Computed values

Gd2H4Te in No. 166
functional: DFT-r2SCAN
nearest neighbours (Gd–H): 2.25 Å
nearest neighbours (Gd–Te): 3.15 Å

ordered Ba0.5Sr0.5RhN in No. 115
functional: DFT-r2SCAN
nearest neighbours (Rh–N): 1.89 Å
nearest neighbours (Sr–N): 2.69 Å
nearest neighbours (Ba–N): 2.88 Å

Ca4PdAg in No. 15
functional: DFT-r2SCAN
nearest neighbours (Ca–Pd): 2.95 Å
nearest neighbours (Ca–Ag): 3.09 Å

PdAg2Sn4 in C2/m
functional: DFT-r2SCAN
nearest neighbours (Pd–Sn): 2.69 Å
nearest neighbours (Ag–Ag): 2.85 Å

Ca4Pt in No. 221
functional: DFT-r2SCAN
nearest neighbours (Ca–Pt): 2.83 Å
nearest neighbours (Ca–Ca): 4.00 Å

Rh5In4Sn in No. 123
functional: DFT-r2SCAN
nearest neighbours (Rh–Sn): 2.76 Å
nearest neighbours (Rh–In): 2.78 Å

C12H11CdN5O6 in No. 2
functional: r²SCAN+rVV10
nearest neighbours (C–H): 1.08 Å
nearest neighbours (C–N): 1.15 Å
nearest neighbours (O–N): 1.23 Å
nearest neighbours (C–C): 1.38 Å
nearest neighbours (Cd–N): 2.31 Å

Sc4Ru5Sn in No. 123
functional: DFT-r2SCAN
nearest neighbours (Ru–Sn): 2.74 Å
nearest neighbours (Sc–Ru): 2.76 Å

Sc4GaTe in No. 62
functional: DFT-r2SCAN
nearest neighbours (Sc–Ga): 2.74 Å
nearest neighbours (Sc–Te): 2.95 Å

BaLa3 in No. 166
functional: DFT-r2SCAN
nearest neighbours (La–La): 3.76 Å
nearest neighbours (Ba–Ba): 3.89 Å

ordered InBr0.2Cl0.8 in No. 87
functional: r²SCAN+rVV10
nearest neighbours (In–Cl): 2.82 Å
nearest neighbours (In–Br): 3.11 Å

LaCu2SnSb in P4/nmm
functional: DFT-r2SCAN
nearest neighbours (Cu–Sb): 2.53 Å
nearest neighbours (Cu–Sn): 2.66 Å
nearest neighbours (La–Sb): 3.39 Å